{"formula": "CaPd6Y", "sg": "P4/mmm", "case": "neutral palladium vacancy defect (Vac_Pd) (next to 2 Ca, 8 Pd and 2 Y), relative to the pure elements, supercell of 32 atoms", "xc": "GGA-PBEsol", "ΔE_f [eV]": 1.32}
{"formula": "Zr5Te6", "sg": "P-3m1", "case": "P substituting for Te (site 3 of 3), 1 in 18", "xc": "GGA-PBEsol", "ΔE_sub [eV]": -0.03}
{"formula": "(001) GeO4Si surface", "sg": "P2_1/c", "case": "7.0 Å thin film", "xc": "r2SCAN meta-GGA", "mean distance to the closest neighbouring atom [Å]": 1.695, "distance between the top and bottom atomic planes of the slab [Å]": 6.497, "minimum atomic pair distance r_min [Å]": 1.618}
{"formula": "Se5TeZn6", "sg": "P31m", "case": "neutral tellurium-on-selenium antisite (Te_Se) (site 2 of 2), calculated in a cell of 36 atoms", "xc": "mTASK", "calculated largest energy gap near the Fermi level [eV]": 2.727, "calculated energy of the lowest unoccupied state relative to the highest occupied state [eV]": 2.727}